Calculated properties

Within r²SCAN, S at the Σ3 [1-10] symmetric tilt grain boundary with (111) boundary plane in bcc Mo (interstitial dopant, areal concentration 2.91×10¹⁸ m⁻²) is found to have a shortest S-Mo contact of 2.27 Å, a Bader charge of the S solute of -1.18 e and a segregation-induced normal expansion of the grain boundary, relative to the undecorated boundary of 0.31 Å.